Task: estimate the transition-state theory on ωB97M-V//r2SCAN+rVV10 result for the reaction [C2H3O2]* + Ru(dmbd)(CO)3 → [C2H3O2]Ru(dmbd)(CO)2* + CO (Ru(dmbd)(CO)3 = tricarbonyl(2,3-dimethylbutadiene)ruthenium) at a full inhibitor layer of acetic acid (bound by AcOH + OH* → C2H3O2* + H2O; 3.4 per nm²) on amorphous SiO2 with 4.1×10¹⁴ OH/cm² (1.45 nm² cell, gas at 10 Pa) (remark: not checked against measurements; one patch of a glass that a learned potential made; the slab has a lower form; with estimated vibrations).
Answer: Arrhenius activation energy of desorption of the gaseous product (250 °C) 0.16 eV and log10 of the rate constant of desorption of the gaseous product in s⁻¹ (250 °C) 11.1